DFT results

When W5Mo in Cmmm, no. 65 (-2% strain applied along the [100] axis) is calculated with PET-OMat-S (machine-learned potential), the strain energy is 7.919 meV per atom and the tension-positive uniaxial stress is -7.889 GPa.